| crystal | space group | method | result | observed |
|---|---|---|---|---|
| PtTe | R3̄m, #166 | r2SCAN+rVV10 | crystal density 11.04 g/cc; decomposition energy ΔEd (compound minus competing phases) 41 meV atom⁻¹; cohesive energy per atom 4.64 eV per atom; DOS(EF) 0.48 per eV per atom | - |
| KCeNi₂Sb₂ | P3̄m1, #164 | PBE | crystal density 5.80 g/cc; decomposition energy ΔEd (compound minus competing phases) 84 meV atom⁻¹; cohesive energy per atom 3.88 eV per atom; DOS(EF) 0.71 per eV per atom | - |
| IrBe₃ | Pm3̄m, #221 | r2SCAN | crystal density 9.39 g/cc; cohesive energy per atom 5.00 eV per atom; DOS(EF) 0.32 per eV per atom | - |
| LiBeN | P21/c | r2SCAN+rVV10 | crystal density 1.99 g/cc; cohesive energy per atom 4.46 eV per atom | - |
| SrYSn6 | P4/mmm | PBE | crystal density 6.70 g/cc; decomposition energy ΔEd (compound minus competing phases) 9 meV atom⁻¹; cohesive energy per atom 3.52 eV per atom; DOS(EF) 0.49 per eV per atom | - |
| TaSeS | P3m1, #156 | vdW-DF3-opt2 | crystal density 7.98 g/cc; decomposition energy ΔEd (compound minus competing phases) 24 meV atom⁻¹; DOS(EF) 0.53 per eV per atom | - |
| NaGa₂ | P4/nmm, #129 | PBE | crystal density 4.07 g/cc; cohesive energy per atom 2.22 eV per atom; DOS(EF) 0.32 per eV per atom | - |
| Zr2Ni12P7 | P-6 | r2SCAN | crystal density 7.42 g/cc; decomposition energy ΔEd (compound minus competing phases) 1 meV atom⁻¹; cohesive energy per atom 5.11 eV per atom; DOS(EF) 0.35 per eV per atom | - |
| ThSe | P6₃/mmc, #194 | r2SCAN | crystal density 9.68 g/cc; decomposition energy ΔEd (compound minus competing phases) 45 meV atom⁻¹; cohesive energy per atom 5.91 eV per atom; DOS(EF) 0.81 per eV per atom | ThSe (NaCl type, Fm-3m): density = 10.18 g/cm³ (X-ray density, X-ray diffraction) |
| CaPd₂As₂ | P4/mmm, #123 | r2SCAN | crystal density 6.97 g/cc; decomposition energy ΔEd (compound minus competing phases) 42 meV atom⁻¹; cohesive energy per atom 3.97 eV per atom; DOS(EF) 0.29 per eV per atom | - |
| K₂SnAs₂ | Ibam, #72 | r2SCAN+rVV10 | crystal density 3.48 g/cc; decomposition energy ΔEd (compound minus competing phases) 14 meV atom⁻¹; cohesive energy per atom 2.82 eV per atom | - |
| Na₂CO₃ | Cc, #9 | r2SCAN | crystal density 2.61 g/cc; decomposition energy ΔEd (compound minus competing phases) -236 meV atom⁻¹; cohesive energy per atom 4.93 eV per atom | Na2CO3 (C2/m): density = 2.5 g/cm³ (298 K), cohesive energy = 2809.5 kJ/mol (enthalpy of atomisation at 298.15 K) |
| CsH | I4₁md, #109 | r2SCAN | crystal density 3.56 g/cc; decomposition energy ΔEd (compound minus competing phases) 29 meV atom⁻¹; cohesive energy per atom 1.74 eV per atom | CsH (B1, Fm-3m): density = 3.4 g/cm³; CsH (Fm-3m): cohesive energy = 82 kcal/mol, or 1.78 eV per atom (atomization energy per formula unit) |
| Pt₂SiP | Pmn2₁, #31 | r2SCAN | crystal density 11.40 g/cc; decomposition energy ΔEd (compound minus competing phases) 293 meV atom⁻¹; DOS(EF) 0.32 per eV per atom | - |
| BaPtBi | P6̄m2, #187 | r2SCAN | crystal density 9.55 g/cc; decomposition energy ΔEd (compound minus competing phases) -10 meV atom⁻¹; cohesive energy per atom 4.22 eV per atom; DOS(EF) 0.67 per eV per atom | - |
| ZrCuSiAs-type LaMnAsO | - | r2SCAN | crystal density 6.15 g/cc; decomposition energy ΔEd (compound minus competing phases) -190 meV atom⁻¹; cohesive energy per atom 5.42 eV per atom | - |